DFT results

Fe5Co2Pt (R3m), +4.5% biaxial strain in the (0001) plane, other dimensions held / DFT (PBEsol) / density of states N(E) averaged over approximately E_F ± 0.2 eV 0.956 states/eV per atom / spin polarisation of the electronic states near the Fermi level -68.53 % / maximum spin magnetic moment on a single atom 2.842 μB / strain energy 67.39 meV atom⁻¹ / mean in-plane stress (negative in compression) 18.19 GPa
AlErSi2 (P-3m1) / PET-OMat-S (machine-learned potential) (remark: without LO-TO splitting) / ω_max(Γ) 384 1/cm